[PET-MAD-S 1.6+D3(BJ) (machine-learned potential)] RbBrF (I4/mmm): E_f = -2.11 eV per atom